Computed values

At the binary-encounter-Bethe (BEB) theory on G0W0 levels//ωB97X-D3(BJ) level, gaseous GaCl3(OMe2) (name: trichloro(dimethyl ether)gallium) (remark: not checked against measurements) shows a total electron-impact ionization cross section at 12 eV of 0.264 Å², a total electron-impact ionization cross section at 15 eV of 2.60 Å², a total electron-impact ionization cross section at 20 eV of 7.14 Å², a total electron-impact ionization cross section at 30 eV of 13.6 Å², a total electron-impact ionization cross section at 50 eV of 18.9 Å² and a total electron-impact ionization cross section at 70 eV of 20.0 Å². According to binary-encounter-Bethe (BEB) theory on G0W0 levels//ωB97X-D3(BJ), gaseous HNO (name: nitroxyl) (remark: not checked against measurements) has a total electron-impact ionization cross section at 12 eV of 0.114 Å², a total electron-impact ionization cross section at 15 eV of 0.341 Å², a total electron-impact ionization cross section at 20 eV of 0.866 Å², a total electron-impact ionization cross section at 30 eV of 1.96 Å², a total electron-impact ionization cross section at 50 eV of 3.09 Å² and a total electron-impact ionization cross section at 70 eV of 3.49 Å². According to binary-encounter-Bethe (BEB) theory on G0W0 levels//ωB97X-D3(BJ), gaseous InF(OH)2 (name: fluorodihydroxoindium) (remark: not checked against measurements) has a total electron-impact ionization cross section at 12 eV of 0.00564 Å², a total electron-impact ionization cross section at 15 eV of 0.647 Å², a total electron-impact ionization cross section at 20 eV of 2.31 Å², a total electron-impact ionization cross section at 30 eV of 4.90 Å², a total electron-impact ionization cross section at 50 eV of 7.80 Å² and a total electron-impact ionization cross section at 70 eV of 8.89 Å². According to binary-encounter-Bethe (BEB) theory on G0W0 levels//ωB97X-D3(BJ), gaseous SnHMe3 (name: hydridotrimethyltin) (remark: not checked against measurements) has a total electron-impact ionization cross section at 12 eV of 0.673 Å², a total electron-impact ionization cross section at 15 eV of 2.29 Å², a total electron-impact ionization cross section at 20 eV of 5.97 Å², a total electron-impact ionization cross section at 30 eV of 10.8 Å², a total electron-impact ionization cross section at 50 eV of 14.1 Å² and a total electron-impact ionization cross section at 70 eV of 14.5 Å². According to binary-encounter-Bethe (BEB) theory on G0W0 levels//ωB97X-D3(BJ), gaseous RhFCl (name: chlorofluororhodium) (remark: not checked against measurements) has a total electron-impact ionization cross section at 12 eV of 0.174 Å², a total electron-impact ionization cross section at 15 eV of 1.26 Å², a total electron-impact ionization cross section at 20 eV of 3.44 Å², a total electron-impact ionization cross section at 30 eV of 6.44 Å², a total electron-impact ionization cross section at 50 eV of 9.04 Å² and a total electron-impact ionization cross section at 70 eV of 9.79 Å². According to binary-encounter-Bethe (BEB) theory on Hartree-Fock orbitals with an ωB97M-V threshold, gaseous SiHMe(OEt)2 (name: diethoxy(methyl)silane (DEMS)) (remark: not checked against measurements) has a total electron-impact ionization cross section at 12 eV of 0.200 Å². At the binary-encounter-Bethe (BEB) theory on G0W0 levels//ωB97X-D3(BJ) level, gaseous Ta(NtBu)F3 (name: (tert-butylimido)trifluorotantalum) (remark: not checked against measurements) shows a total electron-impact ionization cross section at 12 eV of 0.416 Å², a total electron-impact ionization cross section at 15 eV of 1.74 Å², a total electron-impact ionization cross section at 20 eV of 6.00 Å², a total electron-impact ionization cross section at 30 eV of 12.7 Å², a total electron-impact ionization cross section at 50 eV of 18.7 Å² and a total electron-impact ionization cross section at 70 eV of 20.5 Å². According to binary-encounter-Bethe (BEB) theory on G0W0 levels//ωB97X-D3(BJ), gaseous Co(O2CH)2 (name: bis(formato)cobalt) (remark: not checked against measurements) has a total electron-impact ionization cross section at 12 eV of 0.0727 Å², a total electron-impact ionization cross section at 15 eV of 0.979 Å², a total electron-impact ionization cross section at 20 eV of 3.14 Å², a total electron-impact ionization cross section at 30 eV of 7.00 Å², a total electron-impact ionization cross section at 50 eV of 11.0 Å² and a total electron-impact ionization cross section at 70 eV of 12.5 Å². According to binary-encounter-Bethe (BEB) theory on G0W0 levels//ωB97X-D3(BJ), gaseous LaCl2(OtBu) (name: (tert-butoxo)dichlorolanthanum) (remark: not checked against measurements) has a total electron-impact ionization cross section at 12 eV of 0.918 Å², a total electron-impact ionization cross section at 15 eV of 4.26 Å², a total electron-impact ionization cross section at 20 eV of 10.2 Å², a total electron-impact ionization cross section at 30 eV of 18.3 Å², a total electron-impact ionization cross section at 50 eV of 24.8 Å² and a total electron-impact ionization cross section at 70 eV of 26.0 Å². At the binary-encounter-Bethe (BEB) theory on Hartree-Fock orbitals with an ωB97M-V threshold level, gaseous CoFCl2 (name: dichlorofluorocobalt) (remark: not checked against measurements) shows a total electron-impact ionization cross section at 12 eV of 0.00225 Å². According to binary-encounter-Bethe (BEB) theory on Hartree-Fock orbitals with an ωB97M-V threshold, gaseous GeCl3(O2CH) (name: trichloro(formato)germane) (remark: not checked against measurements) has a total electron-impact ionization cross section at 12 eV of 0.0552 Å² and a total electron-impact ionization cross section at 15 eV of 0.982 Å². At the binary-encounter-Bethe (BEB) theory on Hartree-Fock orbitals with an ωB97M-V threshold level, gaseous IrCl3(OH) (name: trichloro(hydroxo)iridium) (remark: not checked against measurements; its ionization threshold is unsure) shows a total electron-impact ionization cross section at 12 eV of 0.153 Å² and a total electron-impact ionization cross section at 15 eV of 1.33 Å². According to binary-encounter-Bethe (BEB) theory on G0W0 levels//ωB97X-D3(BJ), gaseous TiCl4(NH3) (name: amminetetrachlorotitanium) (remark: not checked against measurements) has a total electron-impact ionization cross section at 12 eV of 0.345 Å², a total electron-impact ionization cross section at 15 eV of 3.17 Å², a total electron-impact ionization cross section at 20 eV of 8.12 Å², a total electron-impact ionization cross section at 30 eV of 14.6 Å², a total electron-impact ionization cross section at 50 eV of 19.7 Å² and a total electron-impact ionization cross section at 70 eV of 20.6 Å². At the binary-encounter-Bethe (BEB) theory on G0W0 levels//ωB97X-D3(BJ) level, gaseous AlCl3(NMe3) (name: trichloro(trimethylamine)aluminium) (remark: not checked against measurements) shows a total electron-impact ionization cross section at 12 eV of 0.354 Å², a total electron-impact ionization cross section at 15 eV of 3.00 Å², a total electron-impact ionization cross section at 20 eV of 8.54 Å², a total electron-impact ionization cross section at 30 eV of 16.4 Å², a total electron-impact ionization cross section at 50 eV of 22.6 Å² and a total electron-impact ionization cross section at 70 eV of 23.7 Å². According to binary-encounter-Bethe (BEB) theory on Hartree-Fock orbitals with an ωB97M-V threshold, gaseous IrF (name: iridium monofluoride) (remark: not checked against measurements; its ionization threshold is unsure) has a total electron-impact ionization cross section at 12 eV of 0.437 Å², a total electron-impact ionization cross section at 15 eV of 1.31 Å², a total electron-impact ionization cross section at 20 eV of 2.80 Å², a total electron-impact ionization cross section at 30 eV of 4.85 Å² and a total electron-impact ionization cross section at 50 eV of 6.52 Å². At the binary-encounter-Bethe (BEB) theory on G0W0 levels//ωB97X-D3(BJ) level, gaseous FeOF (name: fluorooxoiron) (remark: not checked against measurements; a ground state's spin is unsure) shows a total electron-impact ionization cross section at 12 eV of 0.0319 Å², a total electron-impact ionization cross section at 15 eV of 0.508 Å², a total electron-impact ionization cross section at 20 eV of 1.68 Å², a total electron-impact ionization cross section at 30 eV of 3.46 Å², a total electron-impact ionization cross section at 50 eV of 5.28 Å² and a total electron-impact ionization cross section at 70 eV of 6.00 Å². According to binary-encounter-Bethe (BEB) theory on G0W0 levels//ωB97X-D3(BJ), gaseous HfCl3(OiPr) (name: trichloro(isopropoxo)hafnium) (remark: not checked against measurements) has a total electron-impact ionization cross section at 12 eV of 0.142 Å², a total electron-impact ionization cross section at 15 eV of 2.83 Å², a total electron-impact ionization cross section at 20 eV of 8.55 Å², a total electron-impact ionization cross section at 30 eV of 16.4 Å², a total electron-impact ionization cross section at 50 eV of 22.7 Å² and a total electron-impact ionization cross section at 70 eV of 24.1 Å². At the binary-encounter-Bethe (BEB) theory on Hartree-Fock orbitals with an ωB97M-V threshold level, gaseous RuClBr2 (name: dibromochlororuthenium) (remark: not checked against measurements) shows a total electron-impact ionization cross section at 12 eV of 0.292 Å². At the binary-encounter-Bethe (BEB) theory on G0W0 levels//ωB97X-D3(BJ) level, gaseous SiO(OH) (name: hydroxooxosilicon) (remark: not checked against measurements) shows a total electron-impact ionization cross section at 12 eV of 0.118 Å², a total electron-impact ionization cross section at 15 eV of 0.765 Å², a total electron-impact ionization cross section at 20 eV of 2.13 Å², a total electron-impact ionization cross section at 30 eV of 4.12 Å², a total electron-impact ionization cross section at 50 eV of 5.93 Å² and a total electron-impact ionization cross section at 70 eV of 6.45 Å². At the binary-encounter-Bethe (BEB) theory on G0W0 levels//ωB97X-D3(BJ) level, gaseous YCl3(py) (name: trichloro(pyridine)yttrium) (remark: not checked against measurements) shows a total electron-impact ionization cross section at 12 eV of 0.837 Å², a total electron-impact ionization cross section at 15 eV of 4.73 Å², a total electron-impact ionization cross section at 20 eV of 10.9 Å², a total electron-impact ionization cross section at 30 eV of 19.4 Å², a total electron-impact ionization cross section at 50 eV of 26.2 Å² and a total electron-impact ionization cross section at 70 eV of 27.4 Å². According to binary-encounter-Bethe (BEB) theory on G0W0 levels//ωB97X-D3(BJ), gaseous IrF(CO) (name: carbonylfluoroiridium) (remark: not checked against measurements) has a total electron-impact ionization cross section at 12 eV of 0.389 Å², a total electron-impact ionization cross section at 15 eV of 1.43 Å², a total electron-impact ionization cross section at 20 eV of 3.48 Å², a total electron-impact ionization cross section at 30 eV of 6.60 Å², a total electron-impact ionization cross section at 50 eV of 9.33 Å² and a total electron-impact ionization cross section at 70 eV of 10.2 Å². At the binary-encounter-Bethe (BEB) theory on G0W0 levels//ωB97X-D3(BJ) level, gaseous ZrH3(SH) (name: trihydrido(sulfanyl)zirconium) (remark: not checked against measurements) shows a total electron-impact ionization cross section at 12 eV of 0.618 Å², a total electron-impact ionization cross section at 15 eV of 2.64 Å², a total electron-impact ionization cross section at 20 eV of 5.49 Å², a total electron-impact ionization cross section at 30 eV of 8.67 Å², a total electron-impact ionization cross section at 50 eV of 10.6 Å² and a total electron-impact ionization cross section at 70 eV of 10.7 Å². At the binary-encounter-Bethe (BEB) theory on G0W0 levels//ωB97X-D3(BJ) level, gaseous ScCl3(PH3) (name: trichloro(phosphine)scandium) (remark: not checked against measurements) shows a total electron-impact ionization cross section at 12 eV of 0.265 Å², a total electron-impact ionization cross section at 15 eV of 3.12 Å², a total electron-impact ionization cross section at 20 eV of 7.85 Å², a total electron-impact ionization cross section at 30 eV of 13.9 Å², a total electron-impact ionization cross section at 50 eV of 18.2 Å² and a total electron-impact ionization cross section at 70 eV of 18.7 Å². According to binary-encounter-Bethe (BEB) theory on G0W0 levels//ωB97X-D3(BJ), gaseous Ta(vinyl)Cl4 (name: tetrachloro(vinyl)tantalum) (remark: not checked against measurements) has a total electron-impact ionization cross section at 12 eV of 0.413 Å², a total electron-impact ionization cross section at 15 eV of 3.33 Å², a total electron-impact ionization cross section at 20 eV of 9.11 Å², a total electron-impact ionization cross section at 30 eV of 16.7 Å², a total electron-impact ionization cross section at 50 eV of 22.4 Å² and a total electron-impact ionization cross section at 70 eV of 23.3 Å².